DFT results

diffusion Monte Carlo on cohesion (with LDA's fixed nodes) gives Be$_4$SiP$_4$ [P-42m] a DMC cohesive energy of 3.83 eV/atom.

r2SCAN predicts that Y$_3$N [P6$_3$/mcm] has a density ρ of 4.66 g/cm3, a decomposition energy (negative if stable) of 105 meV/atom, a cohesion energy of 5.16 eV/atom and a Fermi-level density of states of 0.51 per eV per atom.

r2SCAN+rVV10 gives NiAs$_2$S$_4$ [Fd-3m] (remark: the magnetic order is undecided) a total magnetic moment per atom of 0.16 μ_B/atom.

the RPA on the bulk modulus (on r2SCAN's orbitals) predicts that YNiZn$_4$ [P6$_3$/mmc] has a bulk modulus in the random-phase approximation of 99 GPa.